First-principles data

L10 PtZn
functional: PBE
E$_f$: -0.6 eV atom⁻¹

NdCoSi$_3$ (space group I4mm, tetragonal), interstitial H atom
functional: r2SCAN
remark: 4f moments left out
E$_b$ of one added H atom: -0.53 eV
relaxation volume of one H interstitial: 3.2 Å^3
change in the cell's net magnetic moment due to a single hydrogen interstitial: 0.00 μ_B